Calculated properties

Task: estimate the PET-MAD-S 1.6 (machine-learned potential) result for NbMoN2(11-20) surface (No. 156) (5.8 Å thick layer).
Answer: surface energy 2.61 J m⁻²

Q: What does GGA-PBEsol give for the (100) surface of NbP2 (C2/m) (11.6 Å film)?
A: The surface energy is 2.43 J m⁻².

Q: What does GGA-PBEsol give for the (100) surface of Cd4ZnS2Se3 (Imm2) (4.2 Å film)?
A: The surface energy is 0.32 J m⁻².

Task: estimate the GGA-PBEsol result for HfCoNiSi2(1 0 0) surface (No. 119) (3.7 Å thick layer).
Answer: surface energy 2.38 J m⁻²

Task: estimate the PET-OMat-S (machine-learned potential) result for the (001) surface of Fe2Co (Fmmm) (18.1 Å film).
Answer: surface energy 2.53 J m⁻²

Task: estimate the r²SCAN result for the (010) surface of LuScAlN3 (Imm2) (9.0 Å film).
Answer: surface energy 1.08 J m⁻²

Task: estimate the GGA-PBEsol result for L10 PtPd(1 0 1) surface (13.5 Å thick layer).
Answer: surface energy 1.81 J m⁻²

Q: What does PET-OMat-S (machine-learned potential) give for CoFe(1 0 0) surface (No. 65) (6.9 Å thick layer)?
A: The surface energy is 2.69 J m⁻².

Task: estimate the BLYP result for GaBi(1 0 0) surface (No. 129) (9.3 Å thick layer) (remark: doubtful: it includes the strain energy of another functional's geometry).
Answer: surface energy 0.19 J m⁻²

Q: What does PET-OMat-S (machine-learned potential) give for Zr2PtNi(0 1 0) surface (No. 38) (10.1 Å thick layer)?
A: The surface energy is 1.64 J m⁻².

Task: estimate the r²SCAN result for the (11-20) surface of W2MoN3 (P-6m2) (7.1 Å film) (remark: doubtful: it includes the strain energy of another functional's geometry).
Answer: surface energy 1.99 J m⁻²

Task: estimate the RPBE result for cubic TaC(1 1 0) surface (6.3 Å thick layer) (remark: doubtful: it includes the strain energy of another functional's geometry).
Answer: surface energy 3.01 J m⁻²
When TaC (phase not stated) is measured, the mean surface energy is 1.29 J/m² (1373 K).